DFT results

CuNb4Te2Se6 in C2/m
functional: DFT (r2SCAN)
bulk modulus B0: 34 GPa

La2PdGa3 in Cm
functional: DFT (r2SCAN)
bulk modulus B0: 66 GPa

W4Cr5 in I4/mmm
functional: DFT (r2SCAN)
bulk modulus B0: 194 GPa

Rb2SiAs2 in Ibam
functional: r2SCAN+rVV10
bulk modulus B0: 24 GPa

VCr2B4 in Immm
functional: DFT (r2SCAN)
bulk modulus B0: 224 GPa

Hf5Si3N in P63/mcm
functional: DFT (PBEsol)
bulk modulus B0: 175 GPa

ThIr2Si2 in P4/nmm
functional: DFT (r2SCAN)
bulk modulus B0: 204 GPa

ScTaO4 in I41md
functional: DFT (r2SCAN)
bulk modulus B0: 213 GPa